Relaxed structures from a DFT study of Y on Al's site next to a vacancy of N in AlN (P63mc)

They can include metastable forms and reference structures, such as a clean host or a free molecule. Learned potentials proposed many of the starting structures, and made any amorphous part.

A periodic cell (Al149N149Y, charge +1), relaxed in r2SCAN:
299
Lattice="15.5355 0 0 -7.7677 13.4541 0 0 0 14.9367" pbc="T T T"
Al 12.427 1.794 -0.001
Al -4.661 9.863 -0.001
Al -1.556 9.863 -0.001
Al 1.546 9.878 0
Al 7.772 9.878 0
Al 3.106 12.56 0
Al 6.213 12.56 0
N 2.929 7.285 1.838
N 6.389 7.285 1.838
N 3.103 1.746 1.884
N 6.215 1.746 1.884
N 0.005 1.798 1.9
N 9.314 1.798 1.9
N 12.427 1.798 1.899
N -1.549 4.485 1.901
N 1.59 4.496 1.897
N 7.728 4.496 1.897
N 10.868 4.485 1.901
N -3.108 7.175 1.898
N -0.045 7.18 1.896
N 9.363 7.18 1.896
N -4.657 9.866 1.898
N -1.56 9.866 1.898
N 1.529 9.902 1.899
N 4.659 9.87 1.902
N 7.79 9.902 1.899
N -3.108 12.542 1.896
N -6.212 12.556 1.897
N -0.005 12.556 1.897
N 3.104 12.565 1.901
N 6.214 12.565 1.901
Y 4.659 6.136 2.377
Al 1.538 0.876 2.493
Al 4.659 0.862 2.49
Al 7.78 0.876 2.493
Al 10.876 0.902 2.49
Al 13.978 0.902 2.49
Al 3.072 3.489 2.484
Al 6.247 3.488 2.484
Al -0.001 3.587 2.491
Al 9.32 3.587 2.491
Al 12.427 3.587 2.49
Al -1.572 6.279 2.495
Al 1.489 6.308 2.496
Al 7.829 6.308 2.496
Al 10.891 6.279 2.495
Al -3.108 8.968 2.489
Al -0.009 8.977 2.488
Al 3.073 9.019 2.495
Al 6.245 9.019 2.495
Al 9.328 8.978 2.488
Al -4.663 11.653 2.489
Al -1.554 11.653 2.489
Al 1.548 11.676 2.494
Al 4.659 11.67 2.491
Al 7.771 11.676 2.494
N 1.556 0.901 4.389
N 4.659 0.895 4.387
N 7.763 0.901 4.389
N 10.872 0.903 4.389
N 13.982 0.903 4.389
N 0.008 3.593 4.387
N 3.123 3.594 4.373
N 6.195 3.594 4.373
N 9.31 3.593 4.387
N 12.427 3.59 4.389
N -1.556 6.279 4.394
N 1.553 6.285 4.393
N 7.765 6.285 4.393
N 10.875 6.279 4.394
N -3.108 8.969 4.39
N -0.001 8.971 4.39
N 3.104 8.975 4.396
N 6.215 8.975 4.397
N 9.319 8.971 4.39
N -4.662 11.661 4.389
N -1.554 11.661 4.389
N 1.551 11.668 4.393
N 4.659 11.664 4.391
N 7.767 11.668 4.393
N 4.659 6.277 4.567
Al -0.001 1.796 4.981
Al 3.109 1.784 4.988
Al 6.21 1.784 4.988
Al 9.32 1.796 4.981
Al 12.427 1.797 4.98
Al -1.555 4.486 4.981
Al 1.553 4.495 4.984
Al 7.765 4.495 4.984
Al 10.873 4.486 4.981
Al -3.108 7.177 4.985
Al -0.007 7.181 4.988
Al 3.091 7.194 5.031
Al 6.228 7.194 5.031
Al 9.326 7.181 4.988
Al -4.661 9.866 4.98
Al -1.556 9.866 4.98
Al 1.548 9.874 4.986
Al 4.659 9.872 4.987
Al 7.77 9.874 4.986
Al -3.108 12.55 4.982
Al -6.214 12.557 4.984
Al -0.003 12.557 4.984
Al 3.106 12.562 4.981
Al 6.213 12.562 4.981
Al 4.659 4.471 5.056
N 0 1.796 6.878
N 3.106 1.798 6.882
N 6.213 1.798 6.882
N 9.319 1.796 6.878
N 12.427 1.796 6.878
N -1.553 4.484 6.879
N 1.56 4.486 6.884
N 4.659 4.466 6.93
N 7.758 4.486 6.884
N 10.872 4.484 6.879
N -3.108 7.176 6.882
N -0.002 7.175 6.885
N 3.091 7.186 6.92
N 6.227 7.186 6.92
N 9.321 7.175 6.885
N -4.662 9.867 6.879
N -1.555 9.867 6.879
N 1.551 9.87 6.885
N 4.659 9.867 6.889
N 7.768 9.87 6.885
N -6.214 12.56 6.88
N -3.108 12.559 6.879
N -0.003 12.56 6.88
N 3.106 12.561 6.88
N 6.213 12.561 6.88
Al 1.549 0.896 7.47
Al 4.659 0.894 7.472
Al 7.769 0.896 7.47
Al 10.874 0.899 7.469
Al 13.98 0.899 7.469
Al -0.002 3.588 7.469
Al 3.1 3.582 7.499
Al 6.219 3.582 7.499
Al 9.321 3.588 7.469
Al 12.427 3.588 7.469
Al -1.557 6.278 7.471
Al 1.546 6.281 7.489
Al 4.659 6.284 7.473
Al 7.773 6.281 7.489
Al 10.876 6.278 7.471
Al -3.108 8.97 7.469
Al -0.003 8.972 7.471
Al 3.102 8.98 7.489
Al 6.216 8.98 7.489
Al 9.321 8.972 7.471
Al -4.662 11.659 7.469
Al -1.555 11.659 7.469
Al 1.552 11.664 7.47
Al 4.659 11.665 7.47
Al 7.766 11.664 7.47
N 1.551 0.896 9.368
N 4.659 0.894 9.37
N 7.768 0.896 9.368
N 10.874 0.899 9.368
N 13.98 0.899 9.368
N -0.002 3.587 9.368
N 3.104 3.585 9.396
N 6.214 3.585 9.396
N 9.321 3.587 9.368
N 12.427 3.588 9.368
N -1.556 6.277 9.369
N 1.551 6.277 9.387
N 4.659 6.276 9.385
N 7.768 6.277 9.387
N 10.874 6.277 9.369
N -3.108 8.969 9.368
N -0.002 8.97 9.369
N 3.105 8.971 9.387
N 6.213 8.971 9.387
N 9.321 8.97 9.369
N -4.662 11.659 9.367
N -1.555 11.659 9.367
N 1.553 11.662 9.368
N 4.659 11.664 9.368
N 7.766 11.662 9.368
Al -0.004 1.793 9.957
Al 3.104 1.783 9.96
Al 6.215 1.783 9.96
Al 9.322 1.793 9.957
Al 12.427 1.794 9.958
Al -1.557 4.484 9.957
Al 1.544 4.483 9.964
Al 4.659 4.488 9.973
Al 7.775 4.483 9.964
Al 10.875 4.484 9.957
Al -3.108 7.176 9.956
Al -0.007 7.178 9.959
Al 3.108 7.176 9.969
Al 6.211 7.176 9.969
Al 9.326 7.178 9.959
Al -4.661 9.865 9.958
Al -1.556 9.865 9.958
Al 1.548 9.87 9.959
Al 4.659 9.875 9.961
Al 7.771 9.87 9.959
Al -6.216 12.554 9.955
Al -3.108 12.551 9.956
Al -0.001 12.554 9.955
Al 3.106 12.559 9.957
Al 6.213 12.559 9.957
N -0.002 1.793 11.858
N 3.105 1.78 11.858
N 6.214 1.78 11.858
N 9.321 1.793 11.858
N 12.427 1.794 11.858
N -1.556 4.483 11.858
N 1.546 4.48 11.861
N 4.659 4.483 11.898
N 7.773 4.48 11.861
N 10.874 4.483 11.858
N -3.108 7.175 11.855
N -0.006 7.177 11.856
N 3.112 7.171 11.885
N 6.207 7.171 11.885
N 9.325 7.177 11.856
N -4.661 9.864 11.857
N -1.556 9.864 11.857
N 1.548 9.868 11.856
N 4.659 9.874 11.856
N 7.771 9.868 11.856
N -3.108 12.549 11.855
N -6.215 12.553 11.854
N -0.002 12.553 11.854
N 3.106 12.559 11.857
N 6.213 12.559 11.857
Al 1.545 0.887 12.442
Al 4.659 0.883 12.44
Al 7.774 0.887 12.442
Al 10.875 0.896 12.446
Al 13.979 0.896 12.446
Al -0.009 3.583 12.448
Al 3.087 3.569 12.421
Al 6.231 3.569 12.421
Al 9.328 3.583 12.448
Al 12.427 3.587 12.447
Al -1.559 6.278 12.444
Al 1.539 6.276 12.436
Al 7.78 6.276 12.436
Al 10.877 6.278 12.444
Al -3.108 8.967 12.445
Al -0.003 8.97 12.446
Al 3.105 8.984 12.436
Al 6.214 8.984 12.436
Al 9.322 8.97 12.446
Al -4.663 11.655 12.444
Al -1.554 11.655 12.444
Al 1.553 11.661 12.444
Al 4.659 11.666 12.448
Al 7.765 11.661 12.444
Al 4.659 6.281 12.474
N 1.544 0.887 14.342
N 4.659 0.884 14.341
N 7.775 0.887 14.341
N 10.874 0.899 14.347
N 13.98 0.899 14.347
N 3.084 3.555 14.333
N 6.235 3.555 14.334
N 12.427 3.587 14.348
N -1.56 6.275 14.342
N 1.532 6.27 14.329
N 7.786 6.27 14.329
N 10.879 6.275 14.342
N -3.108 8.967 14.346
N 0 8.969 14.348
N 3.105 8.991 14.328
N 6.213 8.991 14.328
N 9.319 8.969 14.348
N -4.664 11.656 14.345
N -1.553 11.656 14.345
N 1.554 11.665 14.343
N 4.659 11.667 14.349
N 7.764 11.665 14.343
N -0.002 3.585 14.352
N 9.321 3.585 14.352
N 4.659 6.256 14.463
Al 4.659 4.396 14.793
Al -0.004 1.79 14.934
Al 3.098 1.756 14.92
Al 6.221 1.756 14.92
Al 9.323 1.79 14.934
Al -1.558 4.485 14.935
Al 1.545 4.486 14.923
Al 7.774 4.486 14.923
Al 10.877 4.485 14.935
Al -3.108 7.174 14.935
Al -0.018 7.177 14.933
Al 3.041 7.217 14.906
Al 6.277 7.217 14.906
Al 9.336 7.177 14.933
Al 4.659 9.876 14.934
Al -6.218 12.549 14.933
Al -3.108 12.541 14.933
Al 0.001 12.549 14.933

A periodic cell (Al149N149Y, net moment 1 μB), relaxed in r2SCAN:
299
Lattice="15.5355 0 0 -7.7677 13.4541 0 0 0 14.9367" pbc="T T T"
Al -0.013 1.809 0.004
Al 6.223 1.805 0.007
Al 9.321 1.794 0.001
Al 12.421 1.8 0.002
Al -1.547 4.479 0.007
Al 1.558 4.481 0.001
Al 4.663 4.483 0
Al 7.762 4.471 0.007
Al 10.886 4.51 0.004
Al 9.276 7.142 0.004
Al -3.006 7.194 0.049
Al 0.024 7.162 0.007
Al 3.112 7.173 0.001
Al 1.562 9.864 0.007
Al 4.641 9.87 0.004
Al -0.017 12.535 0.004
Al -3.101 12.613 0.004
Al 3.098 12.56 0.002
Al 6.206 12.562 -0.001
Al -1.519 9.77 0.052
N -0.003 1.794 1.904
N 3.108 1.793 1.899
N 6.216 1.795 1.906
N 9.32 1.794 1.9
N 12.425 1.796 1.901
N -1.547 4.479 1.906
N 1.557 4.481 1.902
N 4.663 4.483 1.901
N 7.768 4.482 1.906
N 10.874 4.487 1.901
N 0.008 7.171 1.91
N 3.111 7.174 1.902
N 6.216 7.175 1.899
N 9.32 7.173 1.905
N 1.562 9.864 1.906
N 4.658 9.869 1.904
N 7.764 9.865 1.9
N -6.215 12.561 1.9
N -3.106 12.559 1.905
N -0.003 12.557 1.901
N 3.103 12.558 1.901
N 6.212 12.558 1.9
N -3.092 7.139 1.951
N -1.513 9.872 1.954
N -4.654 9.862 2.06
Al 1.552 0.898 2.491
Al 4.661 0.899 2.495
Al 7.769 0.897 2.491
Al 10.873 0.898 2.491
Al 13.979 0.898 2.49
Al 0.005 3.584 2.495
Al 3.11 3.586 2.49
Al 6.215 3.587 2.495
Al 9.322 3.587 2.49
Al 12.429 3.589 2.492
Al -1.535 6.262 2.519
Al 1.563 6.273 2.495
Al 4.664 6.277 2.49
Al 7.766 6.277 2.495
Al 10.872 6.275 2.506
Al -3.084 8.957 2.508
Al 0.024 8.962 2.52
Al 3.113 8.967 2.495
Al 6.212 8.969 2.491
Al 9.316 8.97 2.52
Al -4.664 11.665 2.52
Al -1.551 11.665 2.507
Al 1.552 11.659 2.492
Al 4.659 11.662 2.49
Al 7.769 11.66 2.488
N 1.552 0.9 4.391
N 4.662 0.9 4.394
N 7.769 0.897 4.39
N 10.874 0.897 4.39
N 13.98 0.898 4.39
N 0.003 3.586 4.393
N 3.109 3.587 4.389
N 6.215 3.587 4.393
N 9.322 3.586 4.39
N 12.429 3.587 4.391
N -1.542 6.27 4.411
N 1.56 6.274 4.393
N 4.662 6.277 4.389
N 7.766 6.275 4.394
N 10.872 6.277 4.405
N -3.086 8.957 4.419
N 0.014 8.963 4.412
N 3.11 8.967 4.393
N 6.211 8.969 4.391
N 9.305 8.96 4.418
N -4.661 11.679 4.418
N -1.554 11.664 4.406
N 1.554 11.66 4.392
N 4.658 11.661 4.39
N 7.767 11.661 4.392
Al -0.001 1.793 4.979
Al 3.107 1.795 4.979
Al 6.217 1.794 4.981
Al 9.321 1.794 4.981
Al 12.427 1.794 4.98
Al -1.551 4.476 4.987
Al 1.557 4.482 4.981
Al 4.662 4.484 4.98
Al 7.768 4.482 4.981
Al 10.874 4.481 4.983
Al -3.101 7.17 4.989
Al 0.01 7.169 4.991
Al 3.111 7.174 4.981
Al 6.213 7.175 4.979
Al 9.316 7.172 4.992
Al -4.657 9.864 4.956
Al -1.546 9.864 4.989
Al 1.562 9.868 4.987
Al 4.661 9.868 4.979
Al 7.762 9.867 4.987
Al -6.218 12.562 4.988
Al -3.107 12.563 4.992
Al 0.003 12.559 4.983
Al 3.106 12.558 4.98
Al 6.212 12.558 4.977
N -0.003 1.794 6.878
N 3.107 1.796 6.878
N 6.216 1.794 6.88
N 9.321 1.794 6.882
N 12.426 1.794 6.88
N -1.554 4.478 6.883
N 1.555 4.483 6.88
N 4.661 4.484 6.88
N 7.768 4.482 6.88
N 10.874 4.479 6.88
N -3.105 7.171 6.891
N 0.007 7.171 6.885
N 3.109 7.175 6.881
N 6.212 7.175 6.877
N 9.318 7.173 6.889
N -4.662 9.867 6.874
N -1.549 9.866 6.891
N 1.559 9.869 6.884
N 4.659 9.868 6.878
N 7.762 9.869 6.886
N -6.219 12.561 6.886
N -3.106 12.561 6.889
N 0.004 12.56 6.88
N 3.105 12.559 6.881
N 6.208 12.56 6.876
Al 1.552 0.902 7.466
Al 4.66 0.902 7.467
Al 7.769 0.897 7.472
Al 10.873 0.897 7.471
Al 13.979 0.898 7.468
Al 0.001 3.586 7.469
Al 3.108 3.587 7.47
Al 6.214 3.587 7.468
Al 9.321 3.587 7.472
Al 12.427 3.586 7.472
Al -1.548 6.273 7.464
Al 1.559 6.275 7.471
Al 4.661 6.277 7.47
Al 7.763 6.276 7.467
Al 10.873 6.273 7.462
Al -3.112 8.972 7.463
Al 0.007 8.967 7.464
Al 3.109 8.969 7.47
Al 6.209 8.968 7.466
Al 9.321 8.972 7.463
Al -4.663 11.659 7.463
Al -1.55 11.664 7.463
Al 1.554 11.662 7.473
Al 4.658 11.662 7.468
Al 7.76 11.664 7.464
N 1.551 0.907 9.362
N 4.66 0.905 9.364
N 7.768 0.896 9.373
N 10.872 0.898 9.372
N 13.977 0.9 9.368
N 0.001 3.589 9.368
N 3.108 3.588 9.369
N 6.214 3.588 9.367
N 9.322 3.588 9.372
N 12.426 3.589 9.373
N -1.545 6.274 9.359
N 1.558 6.275 9.369
N 4.66 6.277 9.369
N 7.76 6.275 9.364
N 10.872 6.272 9.357
N -3.116 8.974 9.378
N 0.008 8.964 9.359
N 3.106 8.968 9.368
N 6.204 8.967 9.362
N 9.315 8.971 9.371
N -4.665 11.665 9.371
N -1.55 11.665 9.357
N 1.551 11.661 9.373
N 4.655 11.662 9.368
N 7.756 11.667 9.358
Al -3.105 7.161 9.922
Al 9.318 7.166 9.939
Al -1.541 9.87 9.923
Al 7.751 9.873 9.938
Al -6.229 12.568 9.938
Al -3.101 12.565 9.939
Al -0.004 1.797 9.956
Al 3.105 1.795 9.957
Al 6.214 1.796 9.957
Al 9.319 1.795 9.963
Al 12.425 1.796 9.961
Al -1.552 4.483 9.956
Al 1.555 4.483 9.958
Al 4.661 4.484 9.958
Al 7.766 4.483 9.957
Al 10.873 4.486 9.964
Al 0.005 7.172 9.951
Al 3.109 7.175 9.958
Al 6.212 7.176 9.957
Al -4.676 9.875 9.961
Al 1.555 9.866 9.956
Al 4.656 9.868 9.956
Al -0.003 12.557 9.964
Al 3.103 12.559 9.961
Al 6.206 12.561 9.957
N -3.093 7.148 11.814
N 9.318 7.155 11.83
N -1.525 9.866 11.816
N 7.732 9.88 11.829
N -6.245 12.581 11.828
N -3.091 12.57 11.83
N -0.01 1.801 11.854
N 3.105 1.793 11.858
N 6.217 1.797 11.854
N 9.317 1.796 11.864
N 12.422 1.799 11.861
N -1.552 4.482 11.855
N 1.555 4.483 11.858
N 4.662 4.484 11.858
N 7.766 4.48 11.854
N 10.874 4.495 11.869
N 0.007 7.171 11.852
N 3.109 7.175 11.858
N 6.214 7.177 11.858
N -4.692 9.884 11.895
N 1.555 9.866 11.855
N 4.649 9.871 11.854
N -0.01 12.551 11.869
N 3.098 12.56 11.861
N 6.201 12.564 11.857
Al -3.071 8.946 12.33
Al 1.542 0.911 12.447
Al 4.666 0.905 12.444
Al 7.763 0.894 12.45
Al 10.871 0.899 12.449
Al 13.975 0.903 12.448
Al -0.001 3.59 12.448
Al 3.109 3.588 12.448
Al 6.215 3.587 12.447
Al 9.321 3.592 12.45
Al 12.428 3.593 12.449
Al -1.542 6.272 12.439
Al 1.559 6.275 12.447
Al 4.661 6.277 12.448
Al 7.763 6.27 12.444
Al 10.883 6.298 12.446
Al 9.248 8.942 12.399
Al 0.011 8.963 12.44
Al 3.105 8.969 12.448
Al 6.196 8.972 12.447
Al -1.567 11.643 12.446
Al -4.675 11.737 12.399
Al 1.548 11.658 12.449
Al 4.652 11.662 12.448
Al 7.756 11.667 12.438
N 1.531 0.937 14.345
N 4.681 0.934 14.344
N 10.871 0.899 14.349
N 13.973 0.904 14.349
N -0.001 3.595 14.347
N 3.11 3.591 14.347
N 6.217 3.586 14.347
N 7.746 6.242 14.344
N -1.521 6.263 14.341
N 1.566 6.271 14.347
N 4.659 6.274 14.347
N 0.03 8.948 14.341
N 9.127 8.862 14.267
N 3.1 8.966 14.347
N 6.168 8.969 14.345
N 4.65 11.664 14.349
N 7.762 11.664 14.342
N -4.665 11.882 14.267
N 7.763 0.883 14.352
N 9.33 3.598 14.352
N 12.428 3.599 14.351
N 10.909 6.347 14.36
N -1.596 11.595 14.36
N 1.544 11.655 14.351
Y -4.498 9.773 14.739
Al 3.105 1.8 14.933
Al 6.208 7.174 14.933
Al 7.718 9.86 14.934
Al -6.234 12.603 14.933

A periodic cell (Al149N149Y, charge -1, net moment 2 μB), relaxed in r2SCAN:
299
Lattice="15.5355 0 0 -7.7677 13.4541 0 0 0 14.9367" pbc="T T T"
Al -0.016 1.815 0.004
Al 6.226 1.81 0.006
Al 9.325 1.791 0.004
Al 12.427 1.792 0.003
Al -1.564 4.493 0.004
Al 1.544 4.492 0
Al 4.656 4.487 0
Al 7.759 4.466 0.006
Al 10.87 4.469 0.009
Al -0.016 7.184 0.002
Al 3.096 7.179 0
Al 1.541 9.871 0.004
Al 4.634 9.869 0.004
Al 0.011 12.568 0.009
Al 3.108 12.559 0.003
Al 6.215 12.556 -0.001
N -0.005 1.797 1.905
N 3.106 1.797 1.901
N 6.218 1.798 1.908
N 9.324 1.792 1.905
N 12.428 1.791 1.904
N -1.552 4.476 1.904
N 1.551 4.486 1.902
N 4.659 4.485 1.902
N 7.765 4.478 1.908
N 10.87 4.47 1.91
N -3.104 7.131 1.941
N -0.001 7.176 1.906
N 3.105 7.176 1.902
N 6.21 7.174 1.901
N 9.315 7.168 1.904
N -1.514 9.885 1.941
N 1.561 9.868 1.904
N 4.655 9.868 1.905
N 7.759 9.863 1.902
N -6.217 12.566 1.902
N -3.104 12.566 1.904
N 0.009 12.568 1.91
N 3.109 12.558 1.904
N 6.215 12.556 1.902
N -4.666 9.869 2.101
Al 1.551 0.9 2.49
Al 4.661 0.901 2.492
Al 7.77 0.901 2.496
Al 10.875 0.896 2.493
Al 13.981 0.895 2.491
Al -0.001 3.587 2.492
Al 3.105 3.589 2.489
Al 6.211 3.589 2.495
Al 9.319 3.583 2.496
Al 12.428 3.586 2.493
Al -1.551 6.267 2.501
Al 1.551 6.28 2.489
Al 4.658 6.279 2.489
Al 7.764 6.275 2.492
Al 10.871 6.269 2.496
Al -3.083 8.955 2.479
Al 0.01 8.972 2.501
Al 3.106 8.97 2.492
Al 6.21 8.969 2.49
Al 9.311 8.963 2.522
Al -4.66 11.672 2.522
Al -1.548 11.667 2.496
Al 1.554 11.661 2.493
Al 4.661 11.661 2.491
Al 7.773 11.657 2.487
N 1.551 0.902 4.392
N 4.662 0.905 4.393
N 7.769 0.9 4.395
N 10.875 0.896 4.394
N 13.981 0.896 4.391
N 0.001 3.586 4.392
N 3.106 3.589 4.39
N 6.211 3.589 4.394
N 9.318 3.584 4.395
N 12.429 3.584 4.393
N -1.543 6.268 4.402
N 1.557 6.276 4.39
N 4.658 6.278 4.39
N 7.761 6.273 4.393
N 10.867 6.273 4.402
N -3.083 8.955 4.406
N 0.013 8.965 4.402
N 3.108 8.968 4.392
N 6.208 8.969 4.392
N 9.298 8.955 4.421
N -4.66 11.687 4.421
N -1.553 11.669 4.402
N 1.556 11.661 4.393
N 4.66 11.661 4.391
N 7.768 11.659 4.393
Al -4.655 9.862 4.934
Al -0.002 1.794 4.98
Al 3.106 1.796 4.978
Al 6.214 1.796 4.981
Al 9.321 1.793 4.984
Al 12.428 1.793 4.981
Al -1.553 4.48 4.983
Al 1.553 4.485 4.979
Al 4.658 4.486 4.98
Al 7.766 4.483 4.981
Al 10.873 4.482 4.98
Al -3.104 7.171 4.975
Al 0.004 7.173 4.982
Al 3.106 7.175 4.979
Al 6.211 7.175 4.978
Al 9.315 7.169 4.99
Al -1.548 9.865 4.975
Al 1.557 9.867 4.983
Al 4.659 9.867 4.98
Al 7.761 9.865 4.988
Al -6.217 12.562 4.989
Al -3.105 12.565 4.99
Al 0.001 12.559 4.98
Al 3.107 12.557 4.981
Al 6.214 12.556 4.978
N -0.003 1.795 6.879
N 3.106 1.797 6.877
N 6.215 1.795 6.88
N 9.322 1.793 6.883
N 12.427 1.792 6.881
N -1.554 4.479 6.88
N 1.553 4.484 6.88
N 4.659 4.485 6.88
N 7.766 4.482 6.88
N 10.874 4.478 6.878
N -3.107 7.171 6.879
N 0.004 7.173 6.878
N 3.107 7.175 6.88
N 6.21 7.174 6.877
N 9.317 7.17 6.887
N -4.663 9.867 6.859
N -1.549 9.868 6.879
N 1.557 9.869 6.88
N 4.658 9.867 6.879
N 7.761 9.868 6.887
N -6.219 12.561 6.887
N -3.105 12.563 6.887
N 0.005 12.56 6.878
N 3.107 12.558 6.881
N 6.21 12.559 6.877
Al 1.552 0.901 7.468
Al 4.66 0.901 7.468
Al 7.768 0.897 7.471
Al 10.874 0.897 7.472
Al 13.981 0.897 7.469
Al -0.001 3.588 7.47
Al 3.106 3.588 7.47
Al 6.213 3.588 7.469
Al 9.321 3.587 7.471
Al 12.427 3.586 7.47
Al -1.552 6.277 7.461
Al 1.554 6.278 7.47
Al 4.659 6.279 7.47
Al 7.763 6.277 7.468
Al 10.875 6.274 7.461
Al -3.113 8.972 7.454
Al 0.002 8.968 7.461
Al 3.106 8.969 7.47
Al 6.21 8.968 7.468
Al 9.326 8.972 7.461
Al -4.661 11.654 7.461
Al -1.55 11.661 7.461
Al 1.554 11.661 7.47
Al 4.659 11.661 7.469
Al 7.763 11.662 7.466
N 1.552 0.905 9.363
N 4.659 0.905 9.363
N 7.767 0.897 9.369
N 10.874 0.897 9.37
N 13.98 0.898 9.368
N -0.001 3.589 9.368
N 3.106 3.589 9.37
N 6.212 3.589 9.367
N 9.321 3.587 9.369
N 12.427 3.587 9.369
N -1.547 6.276 9.355
N 1.555 6.277 9.368
N 4.658 6.278 9.37
N 7.759 6.275 9.363
N 10.875 6.272 9.353
N -3.115 8.974 9.36
N 0.005 8.965 9.355
N 3.105 8.968 9.368
N 6.205 8.966 9.363
N 9.32 8.97 9.367
N -4.662 11.66 9.367
N -1.549 11.663 9.353
N 1.553 11.661 9.369
N 4.658 11.661 9.368
N 7.76 11.664 9.359
Al -3.106 7.173 9.936
Al 9.322 7.166 9.941
Al -1.551 9.866 9.936
Al 7.759 9.869 9.943
Al -6.222 12.562 9.943
Al -3.099 12.561 9.941
Al -0.002 1.797 9.959
Al 3.106 1.795 9.96
Al 6.214 1.795 9.958
Al 9.32 1.794 9.961
Al 12.427 1.795 9.961
Al -1.556 4.487 9.957
Al 1.552 4.485 9.96
Al 4.659 4.485 9.96
Al 7.766 4.483 9.958
Al 10.874 4.487 9.962
Al -0.001 7.176 9.954
Al 3.105 7.176 9.96
Al 6.212 7.175 9.96
Al -4.664 9.868 9.98
Al 1.55 9.866 9.957
Al 4.656 9.866 9.959
Al -0.003 12.555 9.962
Al 3.104 12.557 9.961
Al 6.211 12.558 9.96
N 9.316 7.147 11.827
N -3.095 7.153 11.816
N -1.529 9.867 11.816
N 7.737 9.875 11.83
N -6.237 12.578 11.83
N -3.086 12.575 11.827
N -0.008 1.802 11.855
N 3.105 1.797 11.859
N 6.218 1.799 11.854
N 9.321 1.793 11.859
N 12.425 1.795 11.86
N -1.555 4.482 11.855
N 1.551 4.486 11.859
N 4.659 4.485 11.859
N 7.765 4.478 11.854
N 10.874 4.486 11.859
N 0.001 7.175 11.853
N 3.104 7.176 11.859
N 6.21 7.175 11.859
N -4.689 9.882 11.899
N 1.554 9.868 11.855
N 4.649 9.868 11.855
N -0.002 12.557 11.859
N 3.104 12.558 11.859
N 6.207 12.561 11.859
Al 1.545 0.907 12.45
Al 4.666 0.904 12.449
Al 10.873 0.898 12.449
Al 13.979 0.899 12.449
Al -0.006 3.592 12.45
Al 6.214 3.588 12.45
Al 12.425 3.591 12.45
Al -1.556 6.278 12.444
Al 7.764 6.269 12.449
Al 9.265 8.934 12.414
Al -0.001 8.971 12.444
Al 3.1 8.971 12.45
Al 6.201 8.971 12.45
Al -4.659 11.725 12.414
Al 1.548 11.661 12.45
Al 4.657 11.661 12.449
Al 7.767 11.66 12.44
Al 7.766 0.895 12.45
Al 3.104 3.59 12.451
Al 9.322 3.589 12.45
Al 1.548 6.281 12.451
Al 4.656 6.279 12.451
Al 10.881 6.292 12.457
Al -3.07 8.948 12.465
Al -1.563 11.647 12.457
N 1.527 0.946 14.347
N 10.876 0.896 14.35
N 13.978 0.898 14.35
N 4.681 0.953 14.346
N -0.012 3.602 14.349
N 3.099 3.6 14.349
N 6.208 3.591 14.348
N 7.729 6.232 14.346
N -1.557 6.274 14.343
N 4.645 6.278 14.349
N 9.101 8.836 14.264
N 0.002 8.973 14.343
N 3.089 8.972 14.349
N 6.158 8.967 14.347
N 4.657 11.662 14.35
N 7.769 11.659 14.345
N -4.656 11.917 14.264
N 7.775 0.907 14.351
N 9.316 3.575 14.351
N 12.427 3.581 14.351
N 10.852 6.238 14.356
N 1.543 6.284 14.35
N -1.53 11.699 14.356
N 1.558 11.664 14.351
Y -4.501 9.774 14.782
Al 3.104 1.805 14.932
Al 9.279 7.124 14.929
Al -3.108 7.218 14.931
Al 6.203 7.172 14.932
Al -1.591 9.845 14.931
Al 7.72 9.849 14.932
Al -6.224 12.607 14.932
Al -3.084 12.618 14.929
